{"compound": "ZnRuGe₄", "space_group": "I4/mcm", "method": "r²SCAN", "Ru 4d PDOS per atom integrated over occupied states": 7.5, "occupied Ru 4d band centre relative to EF [eV]": -3.44, "Zn 3d PDOS per atom integrated over occupied states": 10, "occupied Zn 3d band centre relative to EF [eV]": -8.20, "Ge 4s PDOS per atom integrated over occupied states": 1.5, "occupied Ge 4s band centre relative to EF [eV]": -8.92}
{"compound": "Pt₃TiY₂Ge₄", "space_group": "P4̄m2", "method": "r²SCAN", "Y 4d PDOS per atom integrated over occupied states": 2.0, "occupied Y 4d band centre relative to EF [eV]": -2.82, "Ti 3d PDOS per atom integrated over occupied states": 2.9, "occupied Ti 3d band centre relative to EF [eV]": -1.81, "Pt 5d PDOS per atom integrated over occupied states": 8.9, "occupied Pt 5d band centre relative to EF [eV]": -4.15}
{"compound": "C2H10N2OS3W", "space_group": "P21/c", "method": "r2SCAN+rVV10", "C 2p PDOS per atom integrated over occupied states": 2.9, "centroid of the occupied C 2p PDOS (E_VBM = 0) [eV]": -6.04, "O 2p PDOS per atom integrated over occupied states": 4.8, "centroid of the occupied O 2p PDOS (E_VBM = 0) [eV]": -3.33, "S 3p PDOS per atom integrated over occupied states": 4.7, "centroid of the occupied S 3p PDOS (E_VBM = 0) [eV]": -1.45}
{"compound": "VTiLiSe₄", "space_group": "Cm", "method": "r²SCAN", "Ti 3d PDOS per atom integrated over occupied states": 2.6, "occupied Ti 3d band centre relative to EF [eV]": -2.99, "V 3d PDOS per atom integrated over occupied states": 3.7, "occupied V 3d band centre relative to EF [eV]": -1.89, "Se 4p PDOS per atom integrated over occupied states": 4.7, "occupied Se 4p band centre relative to EF [eV]": -3.03}
{"compound": "CaSiO3", "space_group": "P21/m", "method": "r²SCAN", "Si 3p PDOS per atom integrated over occupied states": 0.9, "centroid of the occupied Si 3p PDOS (E_VBM = 0) [eV]": -4.16, "O 2p PDOS per atom integrated over occupied states": 5.2, "centroid of the occupied O 2p PDOS (E_VBM = 0) [eV]": -2.39}
{"compound": "SnGa₆In₂", "space_group": "P3̄m1", "method": "r²SCAN", "Ga 4p PDOS per atom integrated over occupied states": 1.9, "occupied Ga 4p band centre relative to EF [eV]": -3.95, "Sn 5s PDOS per atom integrated over occupied states": 1.3, "occupied Sn 5s band centre relative to EF [eV]": -6.91, "Sn 5p PDOS per atom integrated over occupied states": 2.4, "occupied Sn 5p band centre relative to EF [eV]": -3.37}
{"compound": "SnNiTe", "space_group": "Pca2₁", "method": "r²SCAN", "Ni 3d PDOS per atom integrated over occupied states": 8.9, "occupied Ni 3d band centre relative to EF [eV]": -1.98, "Sn 5s PDOS per atom integrated over occupied states": 1.6, "occupied Sn 5s band centre relative to EF [eV]": -6.92, "Sn 5p PDOS per atom integrated over occupied states": 2.5, "occupied Sn 5p band centre relative to EF [eV]": -3.10}
{"compound": "C4H6AgF6N2Sb", "space_group": "P21/c", "method": "r2SCAN+rVV10", "F 2p PDOS per atom integrated over occupied states": 5.6, "centroid of the occupied F 2p PDOS (E_VBM = 0) [eV]": -4.30}
{"compound": "CrCuCaTe₃", "space_group": "P2₁/m", "method": "r2SCAN+rVV10", "Cu 3d PDOS per atom integrated over occupied states": 9.8, "centroid of the occupied Cu 3d PDOS (E_VBM = 0) [eV]": -2.88, "Cr 3d PDOS per atom integrated over occupied states": 4.8, "centroid of the occupied Cr 3d PDOS (E_VBM = 0) [eV]": -2.81, "Te 5s PDOS per atom integrated over occupied states": 1.8, "centroid of the occupied Te 5s PDOS (E_VBM = 0) [eV]": -11.74}
{"compound": "OsCs₂Cl₆", "space_group": "Fm3̄m", "method": "r2SCAN+rVV10", "Cs 5p PDOS per atom integrated over occupied states": 6.0, "centroid of the occupied Cs 5p PDOS (E_VBM = 0) [eV]": -7.42, "Os 5d PDOS per atom integrated over occupied states": 6.0, "centroid of the occupied Os 5d PDOS (E_VBM = 0) [eV]": -3.54, "Cl 3p PDOS per atom integrated over occupied states": 5.5, "centroid of the occupied Cl 3p PDOS (E_VBM = 0) [eV]": -3.23}
{"compound": "Al₂ZnRh₄Y", "space_group": "P4/mmm", "method": "r²SCAN", "Y 4d PDOS per atom integrated over occupied states": 2.2, "occupied Y 4d band centre relative to EF [eV]": -3.25, "Rh 4d PDOS per atom integrated over occupied states": 8.5, "occupied Rh 4d band centre relative to EF [eV]": -2.56, "Zn 3d PDOS per atom integrated over occupied states": 10, "occupied Zn 3d band centre relative to EF [eV]": -7.10}
{"compound": "NiBa₂Te₄O₁₀Cl₂", "space_group": "P1̄", "method": "r2SCAN+U", "Te 5p PDOS per atom integrated over occupied states": 1.9, "centroid of the occupied Te 5p PDOS (E_VBM = 0) [eV]": -4.16, "Cl 3p PDOS per atom integrated over occupied states": 5.7, "centroid of the occupied Cl 3p PDOS (E_VBM = 0) [eV]": -1.56, "O 2p PDOS per atom integrated over occupied states": 5.1, "centroid of the occupied O 2p PDOS (E_VBM = 0) [eV]": -2.58}
{"compound": "InRh₆U", "space_group": "P4/mmm", "method": "r²SCAN", "In 5s PDOS per atom integrated over occupied states": 1.1, "occupied In 5s band centre relative to EF [eV]": -6.45, "In 5p PDOS per atom integrated over occupied states": 2.0, "occupied In 5p band centre relative to EF [eV]": -3.89}
{"compound": "AlPt₂Mg₃La₂", "space_group": "Cm", "method": "r²SCAN", "Al 3p PDOS per atom integrated over occupied states": 2.5, "occupied Al 3p band centre relative to EF [eV]": -2.53}
{"compound": "Zn₁₂Cu₅Zr₂", "space_group": "R3̄m", "method": "r²SCAN", "Zr 4d PDOS per atom integrated over occupied states": 3.7, "occupied Zr 4d band centre relative to EF [eV]": -1.78, "Cu 3d PDOS per atom integrated over occupied states": 9.8, "occupied Cu 3d band centre relative to EF [eV]": -3.29, "Zn 3d PDOS per atom integrated over occupied states": 10, "occupied Zn 3d band centre relative to EF [eV]": -7.67}
{"compound": "SnCoTb", "space_group": "Pnma", "method": "r²SCAN", "Sn 5p PDOS per atom integrated over occupied states": 3.2, "occupied Sn 5p band centre relative to EF [eV]": -2.68}
{"compound": "C₁₀H₂₂PPt", "space_group": "P1̄", "method": "r2SCAN+rVV10", "H 1s PDOS per atom integrated over occupied states": 0.7, "centroid of the occupied H 1s PDOS (E_VBM = 0) [eV]": -5.02}
{"compound": "Ba3HoRu2O9", "space_group": "P63/mmc", "method": "r²SCAN", "Ba 5p PDOS per atom integrated over occupied states": 5.9, "centroid of the occupied Ba 5p PDOS (E_VBM = 0) [eV]": -12.10, "Ho 5d PDOS per atom integrated over occupied states": 1.4, "centroid of the occupied Ho 5d PDOS (E_VBM = 0) [eV]": -3.85, "Ru 4d PDOS per atom integrated over occupied states": 5.7, "centroid of the occupied Ru 4d PDOS (E_VBM = 0) [eV]": -4.38}
{"compound": "Ga₂Zn₃Ba₄", "space_group": "C2/m", "method": "r²SCAN", "Ga 4p PDOS per atom integrated over occupied states": 3.3, "occupied Ga 4p band centre relative to EF [eV]": -2.03}
{"compound": "Ru₃CuO₁₂", "space_group": "R3c", "method": "r2SCAN+U", "Cu 3d PDOS per atom integrated over occupied states": 9.4, "centroid of the occupied Cu 3d PDOS (E_VBM = 0) [eV]": -2.70, "Ru 4d PDOS per atom integrated over occupied states": 5.1, "centroid of the occupied Ru 4d PDOS (E_VBM = 0) [eV]": -7.35, "O 2p PDOS per atom integrated over occupied states": 4.6, "centroid of the occupied O 2p PDOS (E_VBM = 0) [eV]": -4.54}
{"compound": "RePOCl₈", "space_group": "Pnma", "method": "r2SCAN+rVV10", "Cl 3p PDOS per atom integrated over occupied states": 5.2, "centroid of the occupied Cl 3p PDOS (E_VBM = 0) [eV]": -3.23}
{"compound": "Lu₃Li₂Ge₃", "space_group": "Cmcm", "method": "r²SCAN", "Lu 5d PDOS per atom integrated over occupied states": 2.1, "occupied Lu 5d band centre relative to EF [eV]": -2.49, "Lu 4f PDOS per atom integrated over occupied states": 14, "occupied Lu 4f band centre relative to EF [eV]": -5.25, "Ge 4s PDOS per atom integrated over occupied states": 1.3, "occupied Ge 4s band centre relative to EF [eV]": -8.65}
{"compound": "Cu₂Ba₂O₅", "space_group": "Pna2₁", "method": "r²SCAN", "Ba 5p PDOS per atom integrated over occupied states": 5.9, "centroid of the occupied Ba 5p PDOS (E_VBM = 0) [eV]": -10.61, "Cu 3d PDOS per atom integrated over occupied states": 9.0, "centroid of the occupied Cu 3d PDOS (E_VBM = 0) [eV]": -2.96, "O 2p PDOS per atom integrated over occupied states": 5.1, "centroid of the occupied O 2p PDOS (E_VBM = 0) [eV]": -2.04}
{"compound": "PbHoCuSe3", "space_group": "Pnma", "method": "r²SCAN", "Pb 6s PDOS per atom integrated over occupied states": 2.0, "centroid of the occupied Pb 6s PDOS (E_VBM = 0) [eV]": -7.82, "Pb 6p PDOS per atom integrated over occupied states": 1.5, "Ho 5d PDOS per atom integrated over occupied states": 1.9, "Cu 3d PDOS per atom integrated over occupied states": 9.7, "centroid of the occupied Cu 3d PDOS (E_VBM = 0) [eV]": -1.92}
{"compound": "Tl₄AtBr₃", "space_group": "Cmmm", "method": "r2SCAN+rVV10", "Tl 6s PDOS per atom integrated over occupied states": 2.0, "centroid of the occupied Tl 6s PDOS (E_VBM = 0) [eV]": -4.25, "Tl 6p PDOS per atom integrated over occupied states": 0.9, "At 6p PDOS per atom integrated over occupied states": 5.1, "centroid of the occupied At 6p PDOS (E_VBM = 0) [eV]": -1.59, "Br 4p PDOS per atom integrated over occupied states": 5.4}
{"compound": "LiAgN₂O₆", "space_group": "C2/c", "method": "r²SCAN", "Ag 4d PDOS per atom integrated over occupied states": 9.9, "centroid of the occupied Ag 4d PDOS (E_VBM = 0) [eV]": -1.34, "N 2p PDOS per atom integrated over occupied states": 1.8, "centroid of the occupied N 2p PDOS (E_VBM = 0) [eV]": -8.83, "O 2p PDOS per atom integrated over occupied states": 4.5, "centroid of the occupied O 2p PDOS (E_VBM = 0) [eV]": -4.31}
{"compound": "Mn₂RbCsCl₆", "space_group": "P6₃/mmc", "method": "r2SCAN+U+rVV10", "Cs 5p PDOS per atom integrated over occupied states": 6.0, "centroid of the occupied Cs 5p PDOS (E_VBM = 0) [eV]": -6.54, "Rb 4p PDOS per atom integrated over occupied states": 6.0, "centroid of the occupied Rb 4p PDOS (E_VBM = 0) [eV]": -9.26, "Mn 3d PDOS per atom integrated over occupied states": 5.2, "centroid of the occupied Mn 3d PDOS (E_VBM = 0) [eV]": -2.60}
{"compound": "VCrKCl₆", "space_group": "P3̄1c", "method": "r2SCAN+U+rVV10", "Cl 3p PDOS per atom integrated over occupied states": 5.5, "centroid of the occupied Cl 3p PDOS (E_VBM = 0) [eV]": -3.68}
{"compound": "Sc6MnSn2", "space_group": "P-62m", "method": "r²SCAN", "Sn 5p PDOS per atom integrated over occupied states": 3.5, "occupied Sn 5p band centre relative to EF [eV]": -2.14}
{"compound": "C22H26Br2N2O2", "space_group": "P-1", "method": "r2SCAN+rVV10", "N 2p PDOS per atom integrated over occupied states": 3.4, "centroid of the occupied N 2p PDOS (E_VBM = 0) [eV]": -3.74, "Br 4p PDOS per atom integrated over occupied states": 5.0, "centroid of the occupied Br 4p PDOS (E_VBM = 0) [eV]": -2.64}
{"compound": "Al₂ZnAg₃", "space_group": "Imma", "method": "r²SCAN", "Ag 4d PDOS per atom integrated over occupied states": 9.8, "occupied Ag 4d band centre relative to EF [eV]": -5.93, "Zn 3d PDOS per atom integrated over occupied states": 10, "occupied Zn 3d band centre relative to EF [eV]": -8.07, "Al 3p PDOS per atom integrated over occupied states": 2.7, "occupied Al 3p band centre relative to EF [eV]": -4.07}
{"compound": "SnIn₁₄Sb", "space_group": "Amm2", "method": "r²SCAN", "Sn 5p PDOS per atom integrated over occupied states": 2.4, "occupied Sn 5p band centre relative to EF [eV]": -2.89, "Sb 5s PDOS per atom integrated over occupied states": 1.6, "occupied Sb 5s band centre relative to EF [eV]": -8.99, "Sb 5p PDOS per atom integrated over occupied states": 3.3, "occupied Sb 5p band centre relative to EF [eV]": -2.76}